Calculated properties

## S2Se4Zr3 (P3m1)
SCAN results
remark: doubtful: it includes the strain energy of another functional's geometry
enthalpy of formation: -1.62 eV/atom

## Ge3SSn2Te4 (Cm)
PBEsol results
enthalpy of formation: -0.17 eV/atom

## TiZr8 (P6/mmm)
PET-OMAD-S (machine-learned potential) results
enthalpy of formation: 0.02 eV/atom

## Hf2S6SeTeZr2 (Cm)
r²SCAN+D3(BJ) results
enthalpy of formation: -1.72 eV/atom

## MoSe3TaTe (Cm), two-dimensional crystal, 1 ML
HSE06+D3(BJ) results
remark: doubtful: it includes the strain energy of another functional's geometry
enthalpy of formation: -0.56 eV/atom

## CoNiW2 (C2/m)
r²SCAN results
remark: doubtful: it includes the strain energy of another functional's geometry
enthalpy of formation: 0.41 eV/atom

## Ge2MgPdSr (I-4m2)
optB86b-vdW results
remark: doubtful: it includes the strain energy of another functional's geometry
enthalpy of formation: -0.63 eV/atom

## Fe2ZnAl (I-4m2)
r²SCAN+rVV10 results
enthalpy of formation: -0.09 eV/atom